Computed values

GGA-PBEsol predicts that Ti_Cu at the (112)[1-10] symmetric tilt grain boundary in θ-CuAl2 (one solute atom per 0.83 nm²) (remark: not checked against measurements) has a segregation energy at the most stable site, relative to a substitutional site in bulk CuAl2 (negative = favorable segregation) of -1.25 eV.